We ran rev-vdW-DF2 on PNO2F6 (space group C2/m, no. 12) (-2% biaxial strain in the (001) plane) and found that its total energy per atom referenced to zero strain is 2.316 meV per atom and its average in-plane stress (tensile positive) is -0.849 GPa.

When Bi3SbSeTe5 (space group R3m, no. 160) (+2% biaxial strain in the (0001) plane) is calculated with PET-OMat-S+D3(BJ) (machine-learned potential), the mean atomic volume is 32.9 Å³/atom.

We ran SevenNet-0 (machine-learned potential) on Ag2UF6 (space group P-62m, no. 189) (remark: without LO-TO splitting) and found that its highest-frequency Γ mode without LO–TO splitting is 382 1/cm.

When Ni2HfGe2 (space group I4/mmm) is calculated with LDA, the DOS within ~0.2 eV of E_F is 0.563 states/eV per atom.